With r2SCAN on HSE06 geometries, we obtain for antisite As on the Ga sublattice neighboring a Be-on-Ga substitution in gallium arsenide (GaAs) (charge 0, spin 1/2, about Cs symmetry, nucleus: As with 1 Be at 2.29 Å, 2 Ga at 2.47 Å and 1 As at 2.54 Å, 4.31 Å from the atom with the most spin) a ⁷⁵As NQCC of 146 MHz and a Voronoi spin population of the atom of 0.178 electrons.